When Li_{i}⁰ in Al6N2P3As in Cm, No. 8 (36-atom cell, from the pure elements) is calculated with PET-MAD-S 1.6 (machine-learned potential), the defect formation energy is -0.4 eV.
We ran PBEsol on ordered InSe0.5S0.5 in P2/m, No. 10 (remark: without LO-TO splitting) and found that its highest phonon wavenumber at q = 0 (without LO–TO splitting) is 300 cm^-1.
We ran r2SCAN+SOC on Ti2GeN (11-20) in R-3m, No. 166 (9.0 Å film) and found that its surface energy per unit area is 1.8 J/m^2.
When a neutral Si vacancy (next to 2 Ni and 1 Si) in Sr2NiSi3 in Pmm2 (24-atom cell, from the pure elements) is calculated with PBEsol, the defect formation energy is 2.4 eV.